Simulation summary

TiCl4(NH3)(g) dissociating to TiCl4(g) and NH3(g) by B2GP-PLYP-D3(BJ)//ωB97X-D3(BJ) (remark: not checked against measurements) => ΔE_diss(0 K) 0.65 eV
gas-phase dissociation SnCl(NMe2)2 → Sn(NMe2)2 + Cl by r²SCAN-D4//ωB97X-D3(BJ) (remark: not checked against measurements) => ΔE_diss(0 K) 2.55 eV
gas-phase dissociation AlCl3(NCMe) → AlCl2(NCMe) + Cl, NCMe: acetonitrile by ωB97M-V//ωB97X-D3(BJ) (remark: not checked against measurements) => ΔE_diss(0 K) 5.43 eV
the gas-phase dissociation ZrOBr → ZrBr + O by ωB97M-V//ωB97X-D3(BJ) (remark: not checked against measurements; a ground state's spin is unsure) => ΔE_diss(0 K) 7.78 eV
unimolecular decomposition of RuHF2(g) to RuF2(g) and H(g) by ωB97M-V//ωB97X-D3(BJ) (remark: not checked against measurements) => ΔE_diss(0 K) 2.31 eV
Cu(CO)3(g) dissociating to Cu(CO)2(g) and CO(g) by CCSD(T)//ωB97X-D3(BJ) (remark: not checked against measurements) => ΔE_diss(0 K) 0.88 eV
gas-phase dissociation InBr3(SMe2) → InBr3 + Me2S by PBE0-D3(BJ)//ωB97X-D3(BJ) (remark: not checked against measurements) => ΔE_diss(0 K) 1.13 eV
gas-phase dissociation Ru(EtCp)Et(CO) → Ru(EtCp)(CO) + C2H5 by ωB97M-V//ωB97X-D3(BJ) (remark: not checked against measurements) => ΔE_diss(0 K) 2.94 eV
gas-phase dissociation GaMe2(dmae) → GaMe2 + dmae, dmae: 2-dimethylaminoethoxo by B2GP-PLYP-D3(BJ)//ωB97X-D3(BJ) (remark: not checked against measurements) => ΔE_diss(0 K) 4.92 eV
GeH(NH2)(g) dissociating to GeH(g) and NH2(g) by r²SCAN-D4//ωB97X-D3(BJ) (remark: not checked against measurements) => ΔE_diss(0 K) 3.66 eV
the gas-phase dissociation AsH2Br → AsHBr + H by CCSD(T)//ωB97X-D3(BJ) (remark: not checked against measurements) => ΔE_diss(0 K) 2.94 eV
gas-phase dissociation NiCpH → NiCp + H by ωB97M-V//ωB97X-D3(BJ) (remark: not checked against measurements) => ΔE_diss(0 K) 2.75 eV
gas-phase dissociation MoCl(PMe3)2 → MoCl(PMe3) + PMe3 by ωB97M-V//ωB97X-D3(BJ) (remark: not checked against measurements) => ΔE_diss(0 K) 0.93 eV
gas-phase dissociation MoCp(allyl)(CO) → MoCp(allyl) + CO by PBE0-D3(BJ)//ωB97X-D3(BJ) (remark: not checked against measurements; a ground state's spin is unsure) => ΔE_diss(0 K) 2.04 eV
gas-phase dissociation SnCl2(NMe2)2 → SnCl(NMe2)2 + Cl by ωB97M-V//ωB97X-D3(BJ) (remark: not checked against measurements) => ΔE_diss(0 K) 3.71 eV
gas-phase dissociation W(OMe)3 → W(OMe)2 + OCH3 by PBE0-D3(BJ)//ωB97X-D3(BJ) (remark: not checked against measurements; a ground state's spin is unsure) => ΔE_diss(0 K) 3.56 eV